Calculated properties

hexagonal Cr4ZnGeC2 (space group P-6m2, No. 187) | r2SCAN | imaginary part of the dielectric constant due to interband transitions at 3 eV 15 | imaginary part of the dielectric constant due to interband transitions at 5 eV 11
tetragonal YCuAuGa2 (space group P4/nmm, No. 129) | r2SCAN | bulk modulus B0 107 GPa
KCeNiS3 (space group Cmcm) | r2SCAN | magnetic polarization J 0.080 T
tetragonal Zr4AgAu3 (space group P4mm, No. 99) | r2SCAN | computed energy band gap 0.00 eV
hexagonal GdMgIn (space group P-62m, No. 189) | r2SCAN | electron occupation of the 5d subshell per gadolinium atom 2.2 | mean energy of the filled gadolinium 5d states measured from the Fermi level -1.81 eV | electron occupation of the 4f subshell per gadolinium atom 7.0 | mean energy of the filled gadolinium 4f states measured from the Fermi level -5.94 eV | electron occupation of the 5s subshell per indium atom 1.3 | mean energy of the filled indium 5s states measured from the Fermi level -5.89 eV
La12Ga5Sn (space group Immm) | r2SCAN | density of states at the Fermi energy including spin-orbit interaction 0.82 per eV per atom
orthorhombic SrTeSe3 (space group Pnma, No. 62) | r2SCAN+rVV10 | splitting of the top two valence bands 0.02 eV
orthorhombic K4Cd2PbSn (space group Amm2, No. 38) | r2SCAN | average QTAIM charge of K 0.73 e | average QTAIM charge of Cd -0.30 e | average QTAIM charge of Pb -1.15 e | average QTAIM charge of Sn -1.16 e
BaCd2P2 (space group P-3m1) | r2SCAN+rVV10 | splitting of the top two valence bands 0.00 eV
SrHgPaBr6 (space group P-31c) | r2SCAN+rVV10 | average QTAIM charge of Sr 1.60 e | average QTAIM charge of Hg 0.02 e | average QTAIM charge of Pa 2.32 e | average QTAIM charge of Br -0.66 e
rhombohedral Bi2SnSe4 (space group R-3m, No. 166) | r2SCAN+rVV10 | splitting of the top two valence bands 0.50 eV
rhombohedral CsErS2 (space group R-3m, No. 166) | r2SCAN+rVV10 shifted to the HSE06 gap | RI at 589 nm (polarization ⊥ c) 2.29 | real part of the refractive index for E ∥ c at 589 nm 2.23
monoclinic RhSnTe4 (space group C2/m, No. 12) | r2SCAN+rVV10 | imaginary part of the dielectric constant due to interband transitions at 0.5 eV 26 | imaginary part of the dielectric constant due to interband transitions at 0.75 eV 17 | imaginary part of the dielectric constant due to interband transitions at 1 eV 12 | imaginary part of the dielectric constant due to interband transitions at 1.25 eV 14 | imaginary part of the dielectric constant due to interband transitions at 1.5 eV 13 | imaginary part of the dielectric constant due to interband transitions at 2 eV 19
Y10B2Br15 (space group P-1) | r2SCAN+rVV10 | average QTAIM charge of Y 1.71 e | average QTAIM charge of B -2.67 e | average QTAIM charge of Br -0.78 e
tetragonal Ca2FeRuB2 (space group P-4m2, No. 115) | r2SCAN+rVV10 | magnetic polarization J 0.21 T | spin polarisation at the Fermi level -51 %
Y4PtZn (space group F-43m) | r2SCAN | interstitial electron count per f.u. 0.32